DFT results

- free-standing (111) slab of polar orthorhombic (Pca21) HfO2 with 10 cation layers, polar axis c, bare: r2SCAN on r2SCAN+rVV10 geometries (remark: not checked against measurements; includes the effect of the field from its faces' net charge) surface excess energy per unit area relative to the parent crystal, averaged over both sides 1.682 J/m², ΔE vs. bulk monoclinic (P21/c) 297.5 meV per cation